First-principles data

Y2LuAlS6 [R3]
functional: r2SCAN+D3(BJ)
conduction-band effective mass: 1.04 mₑ

YSc2InN4 [I-4m2]
functional: MACE-MPA-0 (machine-learned potential)
remark: without LO-TO splitting
highest Γ-point phonon frequency: 492 1/cm

GaAl2Sb3 [Immm]
functional: HSE06
lowest zone-center optical phonon frequency (negative if imaginary): 23.97 1/cm

La3Tl3S3TeSe2 [Cm]
functional: HSE06
heat of formation: -1.6 eV/atom

ordered Ba0.5Sr1.5Zn [P4mm]
functional: SevenNet-0 (machine-learned potential)
lowest zone-center optical phonon frequency (negative if imaginary): 24.24 1/cm

Na2LiO3 [Cm]
functional: HISS
computed energy band gap: 4.6 eV

KNaCdS2 [P2/c]
functional: r2SCAN
computed energy band gap: 2.2 eV

chalcopyrite CdSnSb2, +2.4% biaxial strain in the (100) plane, other dimensions held
functional: r2SCAN
lowest zone-center optical phonon frequency (negative if imaginary): 38.93 1/cm